{"compound": "aqueous conversion of [Cu(NH3)2(H2O)4]²⁺ (octahedral, doublet) to [Cu(NH3)2(H2O)3]²⁺ (square pyramidal, doublet)", "system": "balanced by liquid water", "method": "PBE0-D3(BJ)/SMD//B3LYP-D4 with no outer waters", "remark": "not checked against measurements", "standard free energy change ΔG° at 25 °C [kJ mol⁻¹]": 3.9}
{"compound": "rock salt GaN with Ca on 8.33% of the cation sites and Zr on 8.33% of the cation sites", "system": "stress-free, one quasi-random Ga40Ca4Zr4N48 cell", "method": "r2SCAN+rVV10", "cell volume divided by the number of cation sites [Å^3]": 21.03}
{"compound": "amorphous HfO2 with 6.7 OH per nm²", "system": "reaction O-[C6H15Si]* + HfCp(NMe2)3 → O-Hf(C5H5)(NMe2)2* + [C6H15Si]NMe2 (HfCp(NMe2)3 = (cyclopentadienyl)tris(dimethylamido)hafnium) at a full inhibitor layer of butyl(dimethylamino)dimethylsilane (bound by SiMe2(nBu)(NMe2) + H* → SiC6H15* + C2H7N; 2.5 per nm²), 1.19 nm² cell, gas at 10 Pa", "method": "transition-state theory on rev-vdW-DF2//r2SCAN+rVV10", "remark": "not checked against measurements; from a constrained structure, not a true saddle; one patch of a glass that a learned potential made; the final products' energy is unknown; with estimated vibrations", "log10(r_net / s⁻¹) per site at 150 °C, competing reactions neglected": -53.3, "log10(r_net / s⁻¹) per site at 250 °C, competing reactions neglected": -44.5, "log10(r_net / s⁻¹) per site at 350 °C, competing reactions neglected": -38.5}
{"compound": "beta-ZrI2", "method": "RPBE//rev-vdW-DF2", "remark": "not checked against measurements", "heat of formation at 298 K from solid zirconium and I2 gas at 1 bar, with harmonic phonons [eV/atom]": -0.837}
{"compound": "CH3CNCH/Ir(111) adsorption system", "method": "r2SCAN+rVV10//rev-vdW-DF2", "remark": "the same calculation in rev-vdW-DF2 missed its lab check", "energy of formation from CH4(g), NH3(g) and H2(g) [eV]": 3.41}
{"compound": "the reaction Al(CH3CH(CH3)O)Cl* → AlCl* + CH3CH(CH3)O* on Al-terminated γ-TiAl(110)", "method": "harmonic transition-state theory on rev-vdW-DF2", "remark": "this method missed its lab check on barriers", "log10 of the forward rate constant in s⁻¹ at 200 °C": 6.0, "log10 of the forward rate constant in s⁻¹ at 300 °C": 7.1, "log10 of the forward rate constant in s⁻¹ at 400 °C": 7.9, "log10 of the reverse rate constant in s⁻¹ at 300 °C, per site at unit coverages": 9.8}
{"compound": "low-density a-InGaZnO4 model with ρ = 5.24 g·cm⁻³", "system": "O atom (bonded to 4 In; to 3 In without the defect; 3.48 Å from the defect) at an O vacancy (charge 0; the missing O was bonded to 2 In and 1 Ga; nearest metals In at 1.7 Å, In at 1.8 Å, Ga at 2.2 Å, Ga at 2.9 Å and In at 3.4 Å)", "method": "HSE06 on r2SCAN geometries", "remark": "such values missed their lab check; a learned potential made the glass", "C_Q(¹⁷O) [MHz]": 2.43}
{"compound": "Pt(111) with 3.7 O per nm² on its terrace", "system": "etch step *PtO + *O → PtO2(g) (the Pt is an adatom, and takes O from the terrace), 1.07 nm² cell", "method": "transition-state theory on rev-vdW-DF2//r2SCAN+rVV10", "remark": "not checked against measurements; its electronic state is in doubt; the path was followed in a higher electronic state; the products lie above the transition state", "log10 k for crossing the barrier at 25 °C (k in s⁻¹)": 2.9, "log10 k for crossing the barrier at 250 °C (k in s⁻¹)": 7.3, "log10 k for crossing the barrier at 600 °C (k in s⁻¹)": 9.7}